Calculated properties

The (010) surface of FeB-type YPt [Pnma] (6.7 Å film) was studied in PW91, where its surface energy equals 1.4 J/m2.

N substituting for S in 1T-NbS2 [P-3m1] (under +1% of biaxial strain in the (0001) plane, 1 in 18) was studied in DFT (LDA), where its density of states within about 0.4 eV of the Fermi level equals 0.502 states/eV per atom.

Within DFT-PBEsol, rhombohedral Mg3ZnSe4 [R-3m, #166] is found to have a lowest optical phonon at the zone centre (negative if imaginary) of 52.19 cm⁻¹.

Within DFT-PBE, tetragonal SrAg2Si2 [I4/mmm, #139] is found to have a density of states within about 0.2 eV of the Fermi level of 0.298 states/eV per atom.

A substitutional P impurity at the Se site (P_Se) (site 1 of 4) in trigonal TaWS2Se2 [P3m1, #156] (1 in 12) was studied in DFT (LDA) (remark: doubtful: the average over energy may be far from the value at the Fermi level itself, and can even change the other way), where its density of states within about 0.4 eV of the Fermi level equals 0.363 states/eV per atom.

Within r2SCAN+D4, a sheet of LiO4I [I41/a] (1 layer) is found to have an electron affinity of 5.8 eV.

triclinic Nb2Br3Cl5 [P1, #1] was studied in vdW-DF-cx, where its energy of mixing from NbCl4 and NbBr4 in the C2/m structure equals 10.97 meV/atom.

Neutral antisite Bi on the In sublattice (Bi_In) (next to 1 Bi and 3 P) in monoclinic In2Al2P3Bi [Pm, #6] (32-atom cell) was studied in rev-vdW-DF2, where its calculated widest gap near the Fermi level equals 0.244 eV and its calculated gap between filled and empty levels equals 0.244 eV.

The (110) surface of TiNiSi [F-43m] (5.9 Å film) was studied in DFT-PBEsol, where its mean distance to the nearest neighbour equals 2.317 Å, its distance between the film's outermost nuclei equals 3.896 Å and its shortest distance between two atoms equals 2.299 Å.

Within DFT-PBE, a neutral O interstitial in Sn2GeSiO8 [Cmm2] (24-atom cell, from the pure elements) (remark: doubtful: it includes the strain energy of another functional's geometry) is found to have a formation energy of 2.9 eV.

Within DFT-PBEsol, monoclinic SnPbSi4C3Ge3 [Cm, #8] is found to have a density of 5.695 g/cm³, a mean distance to the nearest neighbour of 2.081 Å, a lattice constant a of 15.95 Å, a lattice constant b of 3.413 Å, a lattice constant c of 7.769 Å and a β of the conventional cell of 107.4 °.

A substitutional Bi impurity at the Ta site (Bi_Ta) in trigonal TaW2MoN4 [P-3m1, #164] (1 in 4) was studied in r2SCAN+rVV10 (remark: doubtful: it includes the strain energy of another functional's geometry), where its substitution energy equals 6.4 eV.

Within PET-OMat-S (machine-learned potential), a neutral Hf vacancy (next to 2 C and 4 N) in Hf5CN4 [I4/m] (30-atom cell, from the pure elements) is found to have a formation energy of 3.2 eV.

Within DFT-PBE, Ta2AsP [Pc] is found to have a volume of 17 Å³/atom.

Within DFT-PBEsol, a neutral Na vacancy defect (Vac_Na) in NaCl (sodium chloride) (32-atom cell, Na-rich) is found to have a formation energy of 5.0 eV.

monoclinic GeSi2N4 [Pm, #6] was studied in r2SCAN+rVV10, where its calculated widest gap near the Fermi level equals 3.956 eV and its calculated gap between filled and empty levels equals 3.956 eV.

Within PBE+D4, a (001) surface slab of CuAsS (about 11 Å thick) is found to have a work function of 4.8 eV.

cubic Hf4SiGe3O16 [P-43m, #215] was studied in MACE-MPA-0+D3(BJ) (machine-learned potential), where its highest zone-centre vibration of the computed cell equals 966.8 cm⁻¹ and its energy of mixing from HfSiO4 and HfGeO4 in the F-43m structure equals 1.584 meV/atom.

Within PET-OMAD-S+D3(BJ) (machine-learned potential), orthorhombic W2S3Te [Pmn21, #31] is found to have a formation energy of -0.8 eV/atom.

A substitutional P impurity at the Se site (P_Se) in trigonal HfZrS3Se [P3m1, #156] (1 in 4) was studied in PBE+D3(BJ), where its calculated gap between filled and empty levels equals 0.000 eV.

rhombohedral AgInSTe [R3m, #160] was studied in DFT-PBEsol, where its formation energy equals -0.2 eV/atom.

Within DFT-PBEsol, a wolframite-type magnesium tungstate(0 0 1) slab (7.4 Å film) is found to have a mean distance to the nearest neighbour of 1.850 Å, a distance between the film's outermost nuclei of 6.786 Å and a shortest distance between two atoms of 1.767 Å.

Within DFT-PBEsol, a monoclinic SnSi2N4(0 1 0) slab [P21/m, #11] (7.6 Å film) is found to have an electron affinity of 5.5 eV.

Within DFT-PBEsol, the (100) surface of CsAgF3 [I4/mcm] (6.3 Å film) is found to have a surface energy of 0.3 J/m2.